DFT results

We ran MS-PBEl on the (110) face of cubic AgCuLaY [#216] (5.1-Å-thick slab) and found that its electronic DOS in a window of about ±0.2 eV centered on the Fermi energy is 1.273 states/eV per atom. We ran HSE06 on a (001) thin film of Ir6Mg5Ti (≈13-Å-thick layer, film plane {110} in the underlying cubic frame, outermost Mg exchanged for In) and found that its electronic DOS in a window of about ±0.2 eV centered on the Fermi energy is 0.324 states/eV per atom. When a two-dimensional crystal of monoclinic Hf2SeTe3 [#6] (1 layer thick) is calculated with rVV10, the electronic DOS in a window of about ±0.2 eV centered on the Fermi energy is 0.207 states/eV per atom. We ran LDA on the (010) surface of ScZr4In [Cmmm] (14.1 Å film) and found that its electronic DOS in a window of about ±0.2 eV centered on the Fermi energy is 1.518 states/eV per atom. When the (100) face of monoclinic Ag8Au3 [#12] (13.1-Å-thick slab) is calculated with AM05, the electronic DOS in a window of about ±0.2 eV centered on the Fermi energy is 0.282 states/eV per atom. When the (110) face of tetragonal FeMgSc2 [#123] (8.8-Å-thick slab) is calculated with r2SCAN+rVV10, the electronic DOS in a window of about ±0.2 eV centered on the Fermi energy is 1.056 states/eV per atom. When the (10-11) face of rhombohedral Ca4Se3 [#166] (10.6-Å-thick slab) is calculated with r2SCAN (remark: doubtful: the cells may differ in a second way, such as a distortion that only some of them made, so their differences needn't come from the stated change), the electronic DOS in a window of about ±0.2 eV centered on the Fermi energy is 0.281 states/eV per atom. We ran PBEsol on the (11-20) face of CGaTi2 MAX phase [#194] (6.1-Å-thick slab) and found that its electronic DOS in a window of about ±0.2 eV centered on the Fermi energy is 0.749 states/eV per atom. We ran rVV10 on the (10-10) face of hexagonal Au2U [#191] (16.6-Å-thick slab) (remark: not the ground state) and found that its electronic DOS in a window of about ±0.2 eV centered on the Fermi energy is 1.551 states/eV per atom, its degree of spin polarisation around E_F is 71.63 % and its maximum local spin moment is 2.483 Bohr magnetons. When tetragonal Mo2TaW [#123] is calculated with v2-sregTM, the electronic DOS in a window of about ±0.2 eV centered on the Fermi energy is 0.471 states/eV per atom and the ⟨v_F⟩ is 6.976 10⁵ m/s. When Ru2Al3 [I4/mmm] is calculated with LDA, the electronic DOS in a window of about ±0.2 eV centered on the Fermi energy is 0.277 states/eV per atom. When the (100) face of monoclinic Pd7V5 [#12] (12.2-Å-thick slab) is calculated with LDA, the electronic DOS in a window of about ±0.2 eV centered on the Fermi energy is 1.167 states/eV per atom.